Calculated properties

| Crystal | Space group | Case | experiment | Method | Remark | Conduction-band effective mass [m_e] |
|---|---|---|---|---|---|---|
| cubic Cu4ICl3 | P-43m | - | - | GFN1-xTB (tight binding) | - | 0.34 |
| HgZnSSe | R3m | - | - | r²SCAN+rVV10 | doubtful: the gap is so narrow that the bands may be inverted | 0.04 |
| villiaumite (sodium fluoride) | - | - | - | PBEsol | - | 0.56 |
| tetragonal MgZnF4 | I41md | - | - | PBE+D3(BJ) | - | 0.49 |
| cooperite (platinum(II) sulfide) | - | - | - | PBEsol | - | 1.11 |
| BN | F-43m | +1% biaxial strain in the (110) plane | - | PBE | - | 0.39 |
| trigonal ScYGaN3 | P3m1 | - | - | PBEsol | - | 0.35 |
| tetragonal HfSnC2 | P-4m2 | - | - | PBEsol | - | 0.30 |
| MgCN2 | R-3m | +2.4% biaxial strain in the (0001) plane | - | r2SCAN | - | 0.94 |
| rocksalt sodium chloride | Fm-3m | - | - | PBE | - | 0.40 |
| cubic BaO (barium oxide) | Fm-3m | constrained to the SrO lattice | unstrained BaO (phase not stated): electron mass 0.59 m_e (600 K, Hall mobility) | PBE | - | 0.45 |
| ScAgSe2 | P-3m1 | +1.5% biaxial strain in the (0001) plane, other dimensions held | - | LDA | - | 0.49 |
| cubic rubidium selenide | - | -2.25% biaxial strain in (001), no Poisson relaxation | - | PBEsol | - | 0.31 |
| Ga2AlAs3 | I-4m2 | +2.25% uniaxial strain along [100], other dimensions held | - | PBEsol | - | 0.04 |
| trigonal GaAl2P2As | P3m1 | - | - | PBEsol | - | 0.33 |
| cubic boron arsenide | F-43m | -2.4% (111) biaxial strain | - | WC | - | 0.31 |